Simulation summary

SrIn2O4(100) surface (space group Fd-3m) / r²SCAN (remark: may be polar) / specific surface energy 1.45 J m-2
CaV2O4 (space group P-1) / harmonic phonons (r²SCAN+U, with PBEsol+U's Born charges) / softest zone-centre optic mode frequency (r²SCAN+U, negative when imaginary) 145 1/cm / r2SCAN+U maximum zone-center phonon frequency without the nonanalytic correction 606 1/cm / min ω_ph(q) over cell-doubling q (r2SCAN+U, < 0 if imaginary) 54 1/cm / largest imaginary phonon frequency (r2SCAN+U, reported as negative, 0 if none) 0 1/cm / maximum phonon frequency (r2SCAN+U) 672 1/cm / ⟨ω_ph⟩ (r2SCAN+U) 366 1/cm
Rb2Sn4TeI8 (space group I4/m) / HSEsol / theoretical band-gap energy 2.23 eV
La3BiThO4Te (space group P4mm) / HSE / magnetic moment 0.00 μB/atom
In4S3 (space group Cmc21), temperature: 600, bands: hse06, carriers: holes, doping: 19 / perturbation theory (r²SCAN) / ε_∞ (AMSET input) 10.7
PtGa2V2Te7 (space group P63/mmc) / r²SCAN+D4 / V/N 27.6 Å³/atom
LiBiSe2 (space group P3m1), (01-13) surface / r²SCAN+rVV10 / specific surface energy 0.40 J m-2
SrAs2(010) surface (space group P21/c) / r²SCAN+rVV10 (remark: may be polar) / specific surface energy 0.81 J m-2